First-principles data

r²SCAN+rVV10 predicts that MoF$_{6}$ adsorbed on the Ir(111)(2×2)-O surface with O in fcc hollows at 1/4 ML (intact molecule, surface coverage 0.98 nm^-2) (remark: partly dissociated, with a bond stretched by over 18%; a bond of the surface opens) has a shortest bond length between an F atom of the adsorbate and an Ir atom of the surface of 2.01 Å, a shortest bond length between an Mo atom of the adsorbate and an O atom of the surface of 1.77 Å and a largest change in Mo-F bond length on adsorption of 0.424 Å.